Calculated properties

crystal & case & method & remark & result \\
\hline
polar orthorhombic (Pca21) HfO2 with Mg on 3.12% of the cation sites, compensating vacancies on 1.56% of the O sites and uncompensated vacancies on 3.12% of the O sites & stress-free, one quasi-random Hf31MgO61 cell, single domain, axis 1 the long one and 3 along the polarization as counted from fluorite & r²SCAN+rVV10 & - & clamped-ion piezoelectric constant e33 0.57 C m⁻²; e33, ionic part -2.06 C m⁻²; elastic constant C33 without internal-strain relaxation 436 GPa \\
La,Ti-codoped polar orthorhombic (Pca2_1) Hf0.5Zr0.5O2 with La on 12.5% and Ti on 6.25% of the cation sites and compensating vacancies on 3.12% of the O sites & zero stress, single Hf13Zr13La4Ti2O62 SQS, single domain, axis 1 ∥ long axis, axis 3 ∥ P (fluorite reference) & r²SCAN+rVV10 & functionals disagree widely & clamped-ion piezoelectric constant e33 0.45 C m⁻²; e33, ionic part -0.50 C m⁻² \\
S-substituted polar orthorhombic HfO2 (Pca2_1) with S on 3.12% of the anion sites & no applied stress, Hf32O62S2 model cell, single-domain crystal, axis convention: 1 the longest axis, 3 parallel to P on the fluorite-referenced branch & r²SCAN+rVV10 & - & clamped-ion piezoelectric constant e33 0.57 C m⁻²; e33, ionic part -2.10 C m⁻²; elastic constant C33 without internal-strain relaxation 428 GPa \\
Pca2_1 ZrO2:Mg with 3.12% Mg on the cation sublattice and 1.56% compensating plus 1.56% uncompensated V_O on the O sublattice & zero stress, single Zr31MgO62 SQS, single domain, axis 1 ∥ long axis, axis 3 ∥ P (fluorite reference) & r²SCAN+rVV10 & - & clamped-ion piezoelectric constant e33 0.61 C m⁻²; e33, ionic part -2.26 C m⁻²; elastic constant C33 without internal-strain relaxation 412 GPa \\